Calculated properties

compound & symmetry & system & method & remark & result \\
\hline
ScAl & Pm-3m & free-standing 0.64 nm diameter [110] nanowire, 8 atoms per repeat, as Al4Sc4 & DFT (r2SCAN) & not checked against measurements; magnetic here, unlike the bulk, perhaps spuriously & excess energy with respect to bulk at 0 K 1.211 eV/atom; energy relative to bulk, normalised to the nominal surface area (T = 0 K) 1.62 J m⁻² \\
Re & P63/mmc & freestanding nanowire (growth direction [2-1-10], diameter 0.64 nm), 6 atoms per period & RPBE on rescaled r2SCAN geometries & not checked against measurements & excess energy with respect to bulk at 0 K 1.814 eV/atom; energy relative to bulk, normalised to the nominal surface area (T = 0 K) 3.10 J m⁻² \\
Cu2Al3 & P-3m1 & free-standing 1 nm thick (0001) film, 10 atomic layers, both faces Al-terminated and cut 0.95 Å above the next Cu layer & DFT (r2SCAN) & not checked against measurements & excess energy with respect to bulk at 0 K 0.252 eV/atom; energy relative to bulk, normalised to the nominal surface area (T = 0 K) 1.39 J m⁻² \\
Ta2Si & I4/mcm & free-standing 0.72 nm thick (100) film, 7 atomic layers, both faces Si-terminated & DFT (r2SCAN) & not checked against measurements & energy per atom relative to the bulk crystal at 0 K (excess atoms referenced to diamond-structure Si) 0.623 eV/atom; excess energy per unit nominal surface area at 0 K with diamond-structure silicon as the reference for surplus atoms 2.24 J m⁻² \\